Measurements on unstrained CdS (wurtzite, zincblende) find a hole mass of 0.8 m_e (300 K). We ran LDA on zinc-blende CdS (space group F-43m) (+0.75% shear strain between [110] and [001]) and found that its hole effective mass (harmonic mean over directions) is 0.245 m_0, its E$_{strained}$ − E$_{unstrained}$ is 0.114 meV per atom and its τ is 0.202 GPa.